{"formula": "I4/mcm Pt3Ge(101) on Fd-3m HfMo2(111)", "xc": "r2SCAN+rVV10", "work of separation [J/m²]": 5.36, "shortest distance across [Å]": 2.67, "contact potential [eV]": 0.570}
{"formula": "HfZrO4(001) (P21) [ferroelectric hafnia (100)] deposited on BaWO4(101) (I41/a)", "xc": "r2SCAN+rVV10", "work of separation [J/m²]": 0.502, "shortest distance across [Å]": 2.13, "interface dipole [eV]": 1.66}
{"formula": "La2O3(0001) (P-3m1) deposited on RuAl2(001) (Fddd)", "xc": "r2SCAN+rVV10", "work of separation [J/m²]": 1.33, "shortest distance across [Å]": 1.92, "interface dipole [eV]": -1.87}
{"formula": "VIr3(110) (Pm-3m) deposited on C(0001) (P63/mmc)", "xc": "r2SCAN+rVV10", "work of separation [J/m²]": 0.928, "shortest distance across [Å]": 2.25, "contact potential [eV]": 0.476}
{"formula": "ZrB12(100) (Fm-3m) deposited on YB12(100) (Fm-3m)", "xc": "r2SCAN+rVV10", "work of separation [J/m²]": 6.00, "shortest distance across [Å]": 1.78, "contact potential [eV]": -0.968}
{"formula": "P6322 Ni3N(0001) on R-3m Bi2Te3(0001)", "xc": "r2SCAN+rVV10", "remark": "this method failed a lab check: work of separation", "work of separation [J/m²]": 1.73}
{"formula": "Mg2NF(101) (I41/amd) deposited on LiO(0001) (P63/mmc)", "xc": "r2SCAN+rVV10", "work of separation [J/m²]": 1.26, "shortest distance across [Å]": 2.00, "interface dipole [eV]": 0.652}
{"formula": "Ba2MgWO6(110) (Fm-3m) deposited on SrF2(110) (Fm-3m)", "xc": "r2SCAN+rVV10", "work of separation [J/m²]": 0.960, "shortest distance across [Å]": 2.00, "interface dipole [eV]": 2.12}
{"formula": "BN(110) (F-43m) deposited on ZrCoBi(110) (F-43m)", "xc": "r2SCAN+rVV10", "work of separation [J/m²]": 1.71, "shortest distance across [Å]": 2.01, "interface dipole [eV]": 1.77}
{"formula": "RbErS2(0001) (R-3m) deposited on Ba2ZnBi2(110) (Ibam)", "xc": "r2SCAN+rVV10", "work of separation [J/m²]": 0.642, "shortest distance across [Å]": 3.12, "interface dipole [eV]": -2.70}
{"formula": "PbTe(110) (Fm-3m) deposited on Al2O3(01-12) (R-3c), fit 3", "xc": "r2SCAN+rVV10", "work of separation [J/m²]": 0.577, "shortest distance across [Å]": 2.53, "interface dipole [eV]": -0.135}
{"formula": "TiN(100) (Fm-3m) deposited on Zn2V2O7(110) (C2/m), fit 2", "xc": "r2SCAN+rVV10", "remark": "this method failed a lab check: work of separation", "work of separation [J/m²]": 1.68}